We ran non-SCC DFTB+LJ (tight binding) on h-BN ((0001) in-plane biaxial strain of +1%) (remark: doubtful) and found that its harmonic mean of the directional hole effective masses is 0.991 m₀.